Computed values

r2SCAN+rVV10 gives the reaction O-H* + PH2(tBu) → O-PH(tBu)* + H2 (PH2(tBu) = (tert-butyl)phosphine) on methyl-terminated amorphous SiO2 with residual OH (2.8 Si-CH3 and 1.4 OH per nm²), a model of SiOCH (1.45 nm² cell) (remark: one patch of a glass that a learned potential made; the slab may have a lower form) a Bader charge on the reacting O atom in the transition state of -1.43 e and a Bader charge on the reacting P atom in the transition state of 1.39 e.